{"formula": "HfZrO4", "sg": "Pc", "case": "Si dopant on a Hf site complexed with a Si dopant on a Hf site (Si(Hf)–Si(Hf)), alloy with ordered site occupancy", "xc": "DFT-HSE06", "E_bind for Fermi level in the middle of the gap (energy cost of separating the pair) [eV]": 0.84, "E_bind for neutral defects (energy cost of separating the pair) [eV]": 0.84}
{"formula": "AlN", "case": "Ga dopant on an Al site complexed with a Zr dopant on an Al site (Ga(Al)–Zr(Al))", "xc": "DFT-HSE06", "E_bind for Fermi level at the valence band maximum (energy cost of separating the pair) [eV]": 0.02, "E_bind for Fermi level in the middle of the gap (energy cost of separating the pair) [eV]": 0.02, "E_bind for Fermi level at the conduction band minimum (energy cost of separating the pair) [eV]": -0.04, "E_bind for neutral defects (energy cost of separating the pair) [eV]": -0.01}
{"formula": "α-Al2O3", "case": "Mg dopant on an Al site complexed with an Al-site vacancy (Mg(Al)–V(Al))", "xc": "DFT-HSE06", "remark": "Mg_Al–v_Al(-4) may not be converged; Mg_Al–v_Al can rearrange into a lower defect; v_Al can rearrange into a lower defect", "E_bind for (Mg(Al)-V(Al))′′′′ formed from Mg(Al)′ + V(Al)′′′ (energy cost of separating the pair) [eV]": -1.12}
{"formula": "Ge", "case": "N-vacancy complex (N(Ge)–V(Ge))", "xc": "DFT-r2SCAN", "E_bind for (N(Ge)-V(Ge))^{×} formed from N(Ge)^{•} + V(Ge)′ (energy cost of separating the pair) [eV]": 1.59, "E_bind for (N(Ge)-V(Ge))′ formed from N(Ge)^{×} + V(Ge)′ (energy cost of separating the pair) [eV]": 1.61, "E_bind for (N(Ge)-V(Ge))′′ formed from N(Ge)^{×} + V(Ge)′′ (energy cost of separating the pair) [eV]": 1.59, "E_bind for (N(Ge)-V(Ge))′′′ formed from N(Ge)′ + V(Ge)′′ (energy cost of separating the pair) [eV]": 1.36}
{"formula": "hexagonal BN", "case": "H at an interstitial site complexed with H at an interstitial site (H(i)–H(i))", "xc": "DFT-HSE06", "remark": "H_i–H_i(+2) is lower with its parts further apart", "E_bind for (H(i)-H(i))^{••} formed from H(i)^{•} + H(i)^{•} (energy cost of separating the pair) [eV]": -1.04}
{"formula": "wurtzite ZnO", "sg": "P63mc", "case": "In on Zn's site next to Li on Zn's site", "xc": "DFT-r2SCAN", "remark": "Li_Zn probably holds its hole too weakly here", "E_bind for (In(Zn)-Li(Zn))^{×} formed from In(Zn)^{•} + Li(Zn)′ (energy cost of separating the pair) [eV]": 0.53}
{"formula": "monoclinic HfO2", "sg": "P21/c", "case": "C on O's site next to La on Hf's site", "xc": "DFT-HSE06", "remark": "the host may rearrange around C_O–La_Hf(+5); C_O–La_Hf(+5) may not be converged; the host may rearrange around C_O(+6); C_O(+6) may not be converged; the host may rearrange around La_Hf(+2)", "E_bind for Fermi level at the host's own trapped hole's level (energy cost of separating the pair) [eV]": 1.07}
{"formula": "zinc-blende SiGe", "sg": "F-43m", "case": "P on Ge's site next to a vacancy of Ge, an ordered alloy", "xc": "DFT-r2SCAN", "remark": "P_Ge–v_Ge(0) can rearrange into a lower defect; P_Ge–v_Ge can rearrange into a lower defect; v_Ge(-1) can rearrange into a lower defect", "E_bind for (P(Ge)-V(Ge))^{×} formed from P(Ge)^{•} + V(Ge)′ (energy cost of separating the pair) [eV]": 0.51}